Crystal & Case & Theory & Mean bond length d_B–Si from the defect B to its 3 nearest Si atoms (64-atom host supercell, 1×1×1 k-mesh) [angstrom] \\
\hline
Si & B–Cr defect pair (B_Si–Cr_i), charge state +1, Cs symmetry, close to C3v & PBEsol at r2SCAN's lattice & 2.114 \\